DFT results

- WP$_2$ (Cmc2$_1$, No. 36), Al-on-W substitution (Al$_{W}$), 1 in 12: r2SCAN meta-GGA cell length a 3.208 angstrom, b 11.19 angstrom, c 4.983 angstrom, avg. dopant–NN distance (7 neighbors) 2.555 angstrom, relative variation of the volume per atom 0.778 %
- Be$_3$Zn$_3$SeTe$_5$ (P3m1, No. 156), I-on-Te substitution (I$_{Te}$) (site 5 of 5), 1 in 15: r2SCAN meta-GGA cell length a 4.100 angstrom, c 20.52 angstrom, avg. dopant–NN distance (4 neighbors) 2.789 angstrom, relative variation of the volume per atom 1.010 %
- MgIn4Ga4 (I4/mmm): r2SCAN meta-GGA cell length a 9.097 angstrom, c 4.764 angstrom
- Pd14CuBi (Amm2): r2SCAN meta-GGA cell length a 9.108 angstrom, b 5.617 angstrom, c 9.557 angstrom
- Y$_2$TaNbSi$_2$ (P$\bar{4}$m2, No. 115): r2SCAN meta-GGA cell length a 4.012 angstrom, c 7.737 angstrom
- SrAg$_6$Sn$_2$ (P4/mmm, No. 123), Pd-on-Ag substitution (Pd$_{Ag}$) (14-fold site), 1 in 24: r2SCAN meta-GGA cell length a 4.711 angstrom, c 8.932 angstrom, avg. dopant–NN distance (14 neighbors) 2.996 angstrom, relative variation of the volume per atom -0.373 %
- h-BN (P63/mmc), Ga substituting for B, 5.56% Ga: r²SCAN+rVV10 cell length a 2.520 angstrom, c 6.600 angstrom, avg. dopant–NN distance (3 neighbors) 1.788 angstrom, relative variation of the volume per atom 2.742 %
- Hg$_2$Mg$_2$S$_3$Te (P4mm, No. 99): r2SCAN meta-GGA cell length a 3.781 angstrom, c 12.71 angstrom, volumetric mass density 6.155 g/cc, ⟨d$_{NN}$⟩ 2.599 angstrom, mean Hg–neighbor distance (4 nearest neighbors) 2.751 angstrom
- TaMoSe3Te (Pmm2), Fe substituting for Mo (next to 4 Se and 2 Te), 25% Fe: r²SCAN+rVV10 cell length a 3.427 angstrom, b 13.34 angstrom, c 5.912 angstrom, avg. dopant–NN distance (6 neighbors) 2.524 angstrom, relative variation of the volume per atom -0.895 %
- chalcopyrite CuInS$_2$, Te-on-In substitution (Te$_{In}$), 1 in 8: r2SCAN meta-GGA cell length a 5.547 angstrom, c 11.17 angstrom, avg. dopant–NN distance (4 neighbors) 2.747 angstrom, relative variation of the volume per atom 1.285 %
- Li$_4$Ba$_3$Bi$_4$ (C2/m, No. 12): r2SCAN meta-GGA cell length a 9.370 angstrom, b 16.82 angstrom, c 5.111 angstrom
- CdZn2Se2Te (P3m1): HSE06 hybrid DFT cell length a 4.240 angstrom, c 10.40 angstrom, volumetric mass density 5.423 g/cc, ⟨d$_{NN}$⟩ 2.519 angstrom, minimum atomic pair distance r$_{min}$ 2.463 angstrom
- K$_2$SrThSe$_4$ (P2/m, No. 10), Cl-on-Se substitution (Cl$_{Se}$) (next to 3 K, 2 Sr and 1 Th), 1 in 16: r2SCAN meta-GGA cell length a 7.674 angstrom, b 4.385 angstrom, c 8.020 angstrom, avg. dopant–NN distance (6 neighbors) 3.257 angstrom, relative variation of the volume per atom -0.780 %
- Ta$_3$Mo (Pmma, No. 51): r2SCAN meta-GGA cell length a 4.627 angstrom, b 3.247 angstrom, c 9.236 angstrom
- Ca$_2$Pt$_6$Si$_3$ (P31m, No. 157): r2SCAN meta-GGA cell length a 7.306 angstrom, c 4.175 angstrom
- Rh$_6$CoPt$_2$, thin (100)-oriented layer, about 11 Å thick (on the ordered crystal's own axes): DFT (PBEsol) cell length a 3.787 angstrom, b 5.983 angstrom, ⟨d$_{NN}$⟩ 2.591 angstrom, thickness excluding van der Waals radii 9.866 angstrom